HSE06 gives Hf on Zn's site in MgZnSe2 (space group P-4m2) (an ordered alloy) (remark: spin-orbit coupling matters here, and is left out; less sure for a partly filled d or f shell; the host's gap may be too narrow) a transition level above valence band (+2/+1) of 1.97 eV, a transition level below conduction band (+2/+1) of 0.97 eV, a transition level above valence band (+1/0) of 2.76 eV and a transition level below conduction band (+1/0) of 0.18 eV.

DD-r2SCAN gives a B antisite on the N site in h-BN (M$_{tot}$ = 1 μ_B at q = -1, M$_{tot}$ = 0 μ_B at q = -2) a transition level above valence band (-1/-2) of 5.44 eV and a transition level below conduction band (-1/-2) of 1.30 eV.

DD-r2SCAN predicts that C on O's site next to Sn on Si's site in alpha-quartz SiO2 (space group P3221) (in its lowest form at each charge) (remark: the spin is unsure; its two charges lie on unlike sites or axes; not checked against measurements) has a transition level above valence band (0/-1) of 5.82 eV, a pressure coefficient of the transition level's height above the valence band (0/-1) of 18 meV/GPa and a pressure coefficient of the transition level's depth below the conduction band (0/-1) of 111 meV/GPa.

HISS predicts that a B-for-Si substitution neighboring a Si antisite on the N site in beta-Si$_3$N$_4$ (space group P6$_3$/m, hexagonal) (N site with Si coordination number 3 and average bond distance 1.73 Å, supercell moment 1 μB for charge +1, 0 μB for charge 0) (remark: the same atoms are lower as another defect; this method missed its lab check) has a transition level above valence band (+1/0) of 2.13 eV and a transition level below conduction band (+1/0) of 4.49 eV.